DFT results

r2SCAN meta-GGA gives Hg on Zn's site at the coherent twin boundary on (111) in ZnSe [F-43m] (a rotation twin, charge 0) a Bader charge of Hg (on the site nearest the fault plane) of 0.43 e, a distance from Hg to its nearest atom (on the site nearest the fault plane) of 2.634 Å, a Bader charge of Hg (far from the fault) of 0.42 e, a distance from Hg to its nearest atom (far from the fault) of 2.632 Å and a relaxation volume (far from the fault) of 11.9 Å³.